Calculated properties

Crystal; Symmetry; Method; Mean free path of conduction electrons at 300 K with the r2SCAN meta-GGA [nm]
Hf3AsSe2; P-62m; phonons alone in r2SCAN, at 300 K; 5.9
ErPdHg; No. 189; phonons alone in r2SCAN, at 300 K; 4.0
DyGaAl; No. 194; phonons alone in r2SCAN, at 300 K; 6.7
Na2CaSi4; No. 166; phonons alone in r2SCAN, at 300 K; 21.1
Ti3NbC4; I4/mmm; phonons alone in r2SCAN, at 300 K; 8.4
Mg5Hg3; No. 193; phonons alone in r2SCAN, at 300 K; 13.3
Ti3Nb2C3N2; R-3m; phonons alone in r2SCAN, at 300 K; 3.9
PrNi2AlSi2; No. 65; phonons alone in r2SCAN, at 300 K; 10.1
ScMg4Hf3Ir8; No. 221; phonons alone in r2SCAN, at 300 K; 34.5
Li4Mg2GaAl; No. 35; phonons alone in r2SCAN, at 300 K; 14.5